Computed values

At the HSE06 level, Va_{N} in zincblende boron nitride (charge +2, spin 1/2, about Td symmetry, nucleus: B with 3 N at 1.49 Å, with the most spin, mean of 4 alike) (remark: in a test radical the isotropic part was over 25% off the all-electron value) shows an isotropic ¹¹B hyperfine coupling a of 11.6 MHz and an axial ¹¹B hyperfine coupling b (A∥ = a + 2b) of 9.68 MHz.